Calculated properties

| formula | space group | system | functional | remark | result |
|---|---|---|---|---|---|
| PdRb2BrCl2I | Amm2, orthorhombic | - | rVV10 | doubtful: it includes the strain energy of another functional's geometry | heat of formation -1.43 eV/atom |
| (100)-oriented ordered Sc0.4In0.4Ga0.2N surface | C2/m, monoclinic | 4.6 Å slab | r²SCAN | - | computed E_gap 0.00 eV |
| ordered SrSi0.25Ge0.75 | Pmm2, orthorhombic | arsenic incorporated on the germanium sublattice (site 3 of 3), substituted fraction x = 1/12 | r²SCAN | - | cell length a 4.161 Å; b-axis length 4.809 Å; unit-cell edge length c 11.39 Å; average distance from the dopant site to its 2 nearest neighbors 2.720 Å; change in average atomic volume -0.051 % |
| AlRh5 | - | (101) film, thickness ≈ 11 Å, indexed as {331} in the underlying cubic cell | HSE | - | work function φ 4.60 eV |